Calculated properties

[PBEsol] LuLi3Ag2 in C2/m, #12: transverse wave speed cT in a polycrystalline solid = 1.573 km s⁻¹, θD from elastic constants = 198.6 K
[PBEsol] Pt3AgCu4 in Pmm2: transverse wave speed cT in a polycrystalline solid = 1.941 km s⁻¹, θD from elastic constants = 273.7 K
[SevenNet-0 (machine-learned potential)] Li12As2BiP in Imm2: transverse wave speed cT in a polycrystalline solid = 2.614 km s⁻¹, θD from elastic constants = 335.4 K
[SevenNet-l3i5 (machine-learned potential)] AgAu3Al4O8 in Imm2: transverse wave speed cT in a polycrystalline solid = 2.740 km s⁻¹, θD from elastic constants = 405.0 K
[rigid-ion Morse (force field)] CaSnGe3O9 in C2, #5: transverse wave speed cT in a polycrystalline solid = 3.180 km s⁻¹, θD from elastic constants = 441.9 K
[PBEsol] Ag4Hg2SeSI4 in Cm, #8: transverse wave speed cT in a polycrystalline solid = 1.036 km s⁻¹, θD from elastic constants = 111.2 K
[PET-OMAD-S (machine-learned potential)] Ca4Cd2AsPSb2 in Cm, #8: transverse wave speed cT in a polycrystalline solid = 2.149 km s⁻¹, θD from elastic constants = 239.7 K
[MACE-MPA-0 (machine-learned potential)] W4Co8NiPt3 in I4/mmm, #139: transverse wave speed cT in a polycrystalline solid = 3.096 km s⁻¹, θD from elastic constants = 439.0 K
[r2SCAN] HfZr7N4 in P3m1, #156: transverse wave speed cT in a polycrystalline solid = 2.765 km s⁻¹, θD from elastic constants = 364.5 K
[EAM (force field)] FePd2Pt2 in Cm: transverse wave speed cT in a polycrystalline solid = 2.090 km s⁻¹, θD from elastic constants = 291.6 K
[PET-MAD-S 1.6 (machine-learned potential)] Ca2PdPtAu2Al4 in Amm2, #38: transverse wave speed cT in a polycrystalline solid = 1.975 km s⁻¹, θD from elastic constants = 245.2 K
[MACE-MPA-0 (machine-learned potential)] Mg2CoRhSi in Pmc21: transverse wave speed cT in a polycrystalline solid = 2.774 km s⁻¹, θD from elastic constants = 374.5 K
[PET-OMat-S (machine-learned potential)] Ag10CuAu3 in Pm: transverse wave speed cT in a polycrystalline solid = 1.354 km s⁻¹, θD from elastic constants = 175.9 K
[MACE-MPA-0 (machine-learned potential)] Mn3Co2IrSi6 in C2/m, #12: transverse wave speed cT in a polycrystalline solid = 3.165 km s⁻¹, θD from elastic constants = 477.8 K
[Stillinger-Weber (force field)] Cd4SeTeS2 in Amm2, #38: transverse wave speed cT in a polycrystalline solid = 2.400 km s⁻¹, θD from elastic constants = 262.5 K
[Stillinger-Weber (force field)] CdHg4SeSTe3 in Pm, #6: transverse wave speed cT in a polycrystalline solid = 1.513 km s⁻¹, θD from elastic constants = 161.4 K
[MACE-MPA-0 (machine-learned potential)] Mn5FePt2Ni8 in P-1, #2: transverse wave speed cT in a polycrystalline solid = 2.769 km s⁻¹, θD from elastic constants = 397.3 K
[PET-OMAD-S (machine-learned potential)] BaLa2Ru6Sb6 in Fmmm, #69: transverse wave speed cT in a polycrystalline solid = 2.154 km s⁻¹, θD from elastic constants = 256.5 K
[PBEsol] CdSbO2Cl in P21/m, #11: transverse wave speed cT in a polycrystalline solid = 1.850 km s⁻¹, θD from elastic constants = 237.3 K
[r2SCAN] AgAl3In2Se8 in P-4, #81: transverse wave speed cT in a polycrystalline solid = 1.922 km s⁻¹, θD from elastic constants = 213.5 K
[r2SCAN] CoNiAuAgSn4 in Cm: transverse wave speed cT in a polycrystalline solid = 2.055 km s⁻¹, θD from elastic constants = 254.7 K
[PET-OMat-S+D3(BJ) (machine-learned potential)] LiAgCuPS4 in Aem2: transverse wave speed cT in a polycrystalline solid = 2.090 km s⁻¹, θD from elastic constants = 264.1 K
[r2SCAN] Hf2Ti4PdSb in Pm, #6: transverse wave speed cT in a polycrystalline solid = 2.625 km s⁻¹, θD from elastic constants = 332.2 K
[PBEsol] Li4Ba2SrCaBi4 in C2/m, #12: transverse wave speed cT in a polycrystalline solid = 2.034 km s⁻¹, θD from elastic constants = 216.7 K